Calculations on a neutral vacant aluminum site (site 2 of 4) in Al₄Se₃S [P3m1] (32-atom cell, μi = μi(pure element)) with PBE+D3(BJ) yield a formation enthalpy of 2.49 eV.

Calculations on the Al₃Ga₂P₂As₃ (112̄0) surface [R3m] (film 5.9 angstroms in thickness) with DFT-PBEsol yield an average nearest-neighbor distance of 2.393 Å, a distance between the top and bottom atomic planes of the slab of 4.512 Å and a minimum interatomic distance of 2.323 Å.

Calculations on a neutral vacant fluorine site in CoF₂ (cobalt(II) fluoride) [P4₂/mnm] (periodic cell with 24 atoms) with DFT-PBEsol yield a total spin moment ms of the cell of 23 μ_B and a largest atomic spin magnetic moment of 2.620 μ_B.

With RPBE, we obtain for Nb₂YLaO₈ [C2] a calculated largest gap near EF of 3.830 eV and a calculated E_gap (HOMO-LUMO) of 3.830 eV.

With DFT-r2SCAN, we obtain for Al₂GeSiO₇ [Cm] an atomic volume of 10.4 A^3/atom.

Calculations on the hafnium indium carbide MAX phase (101̄0) surface (film 14.4 angstroms in thickness) with vdW-DF-cx yield an E_vac − EF of 3.17 eV.

With DFT-PBEsol, we obtain for Pd3PtGe2Si2 [Pm] a heat of formation of -0.58 eV per atom.

Calculations on a neutral Hf-on-Ti antisite in Pb2HfTiO6 [Pmm2] (40-atom cell, from the pure elements) with DFT-PBEsol (remark: doubtful) yield a formation enthalpy of -0.84 eV.

Calculations on Al₂In₃As₄Sb [R3m] with PET-OMat-S (machine-learned potential) yield an atomic volume of 28.3 A^3/atom.

With DFT-PBE, we obtain for GeSeS [I2₁2₁2₁] an electron band mass of 0.52 m₀.

With DFT-r2SCAN, we obtain for the Sn₂Ge₂C (010) surface [Cm] (film 7.9 angstroms in thickness) (remark: doubtful: it includes the strain energy of another functional's geometry) a surface energy of 0.61 J m⁻².

With LAK, we obtain for the Al₂GaAs₂P (112̄0) surface [P3m1] (film 7.9 angstroms in thickness) a calculated Eg of 1.74 eV.

With MACE-MPA-0 (machine-learned potential), we obtain for rhombohedral AlBiO₃ a heat of formation of -2.23 eV per atom.

Calculations on PdPtW [Imm2] with DFT-r2SCAN yield a calculated Eg of 0.00 eV.

Calculations on the (010) surface of Ge3SSeTe [Cm] (6.0 Å film) with DFT-PBE yield an average nearest-neighbor distance of 2.484 Å, a distance between the top and bottom atomic planes of the slab of 4.182 Å and a minimum interatomic distance of 2.224 Å.

With PET-MAD-S 1.6 (machine-learned potential), we obtain for the rock salt aluminum arsenide (001) surface [Fm3̄m] (film 13.1 angstroms in thickness) a surface energy of 0.48 J m⁻².